First-principles data

formula	symmetry	method	atomic volume [Å^3/atom]
SnCuLa₃Se₇	P6₃	r²SCAN	27